{"compound": "the reaction Ru(Me-amd)2(CO)2* → Ru(Me-amd)2(CO)* + CO* on Ru(10-15) precovered with 5.9 Al per nm²", "system": "1.69 nm² cell, Me-amd: N,N'-dimethylacetamidinate", "method": "optB88-vdW//rev-vdW-DF2", "remark": "the same calculation in rev-vdW-DF2 missed its lab check on clean surfaces' barriers; only an estimate, as no saddle converged; it binds differently on the clean surface; further bonds break past the saddle", "transition-state destabilisation relative to the clean surface, both energies referenced to the gas (positive = less stable) [eV]": 1.20}
{"compound": "the reaction Mo((CH3)3CN)2Cl2* → Mo((CH3)3CN)2Cl* + Cl* on Mo(110) precovered with 2.3 (CH3)3CN per nm²", "system": "1.75 nm² cell", "method": "rev-vdW-DF2", "remark": "this method missed its lab check on clean surfaces' barriers; the saddle has no imaginary mode on a rigid slab; the clean surface's value is doubtful", "transition-state destabilisation relative to the clean surface, both energies referenced to the gas (positive = less stable) [eV]": 2.15}